| Crystal | System | Theory | Remark | log10(k/s⁻¹) from the adsorbed state at 250 °C |
|---|---|---|---|---|
| amorphous SiO2 surface with an OH density of 4.1 nm⁻² | reaction O-H* + AlMe2(OiPr) → O-AlMe(OiPr)* + CH4 (AlMe2(OiPr) = isopropoxodimethylaluminium) at a full inhibitor layer of (dimethylamino)trimethylsilane (bound by SiMe3(NMe2) + H* → SiC3H9* + C2H7N; 2.8 per nm²), 1.45 nm² cell, gas at 10 Pa | transition-state theory on ωB97M-V//r2SCAN+rVV10 | not checked against measurements; one patch of a glass that a learned potential made; the slab has a lower form; with estimated vibrations | 1.4 |